Task: estimate the r2SCAN result for Rb4SSe (space group P4/mmm, No. 123).
Answer: electron effective mass 0.34 m0

Task: estimate the rVV10 result for Ge3Si (space group Pmma, No. 51) (under biaxial strain of +3% in the (010) plane, other dimensions fixed).
Answer: lowest zone-centre optic mode frequency (negative when imaginary) 66.82 cm^-1

Task: estimate the SOGGA result for Ti4GaC2As (space group P-6m2, No. 187).
Answer: DOS near EF (about ±0.2 eV) 0.527 states/eV per atom

Q: What does DD-r²SCANH give for RbLiCd3O4 (space group Cm, No. 8)?
A: The computed bandgap is 2.9 eV.